compound	case	theory	remark	lower limit of log10 of the uptake rate on Mo(110) over that on SiO2 (150 °C)	lower limit of log10 of the uptake rate on Mo(110) over that on SiO2 (250 °C)	upper limit of log10 of the uptake rate on Mo(110) over that on SiO2 (150 °C)	upper limit of log10 of the uptake rate on Mo(110) over that on SiO2 (250 °C)
clean Mo(110) compared with amorphous SiO2 with an OH density of 4.1 nm⁻²	initial uptake of HfCl4 after the inhibitor butylphosphonic acid (100 Pa; a layer with a one-molecule gap in each cell wherever it stays), precursor pressure of 10 Pa	transition-state theory on optB88-vdW//r²SCAN+rVV10 (no better than guessing on published processes)	r2SCAN+rVV10 missed its lab check on sticking probabilities; first steps on ideal surfaces, not a film's selectivity; one patch of a glass that a learned potential made; the limits are for a further step that takes 1 s or no time; the slab has a lower form; this approach missed its lab check on selectivity; uptake on Mo(110) is rough; uptake on SiO2 may be too high	-27.5	-23.0	-22.2	-18.8